First-principles data

barium and molybdenum co-doped ZrO2, monoclinic P21/c polymorph, 3.12% and 3.12% of cation sites respectively, zero stress, one Zr30BaMoO64 special quasirandom structure (SQS)
functional: DFT-PBEsol
remark: not checked against measurements
energy difference from the polar Pca2_1 phase, E − E(Pca2_1): -39.2 meV per formula unit

cubic aluminum arsenide (AlAs) (space group F-43m), B on Al's site at the As core of the perfect 60° dislocation, Burgers vector 1/2⟨110⟩, line along ⟨110⟩, glide plane (111), core structure: glide set, with a 5/7 ring and a single period, one defect per 16.1 Å of line
functional: DFT-r2SCAN
shortest interatomic distance from B in the bulk crystal (charge state 0): 2.17 Å
Löwdin partial charge of B in the bulk for the 0 charge state: -0.33 e
relaxation volume Ω_rel in the bulk for charge state 0: -20.9 Å^3

hexagonal osmium (Os) (space group P63/mmc), freestanding (0001) thin film (t = 1.08 nm), 5 layers of atoms, upper face decorated with ordered chlorine adatoms (7.7 nm⁻²), J ∥ [11-20], T = 300 K
functional: RPBE on rescaled r²SCAN geometries
remark: not checked against measurements; the adsorbed atoms are so close that they probably repel and overlap
ballistic conductance per unit width for a Fermi level shift of -0.2 eV: 14.3 G₀/nm
ballistic conductance per unit width for a Fermi level shift of -0.1 eV: 15.5 G₀/nm
ballistic conductance per unit width for a Fermi level shift of +0.1 eV: 16.2 G₀/nm
ballistic conductance per unit width for a Fermi level shift of +0.2 eV: 17.1 G₀/nm

In(OH)2(H2O)-OIn(OH)2(H2O) + H2C2O4 In-O bond-cleavage step in water, on a cluster model of In2O3, plus 3 explicit H2O, etchant conc. 1 M, route beginning with attachment of the incoming group to the metal
functional: ωB97M-V/SMD//B3LYP-D4
remark: this method missed its lab check; includes the metal's uptake of water; the metal may hold too few waters; forms with a further bridge, which can be much lower, were left out
Gibbs energy ΔG of the post-reactive complex relative to the reactants at infinite separation (25 °C): -116.6 kJ/mol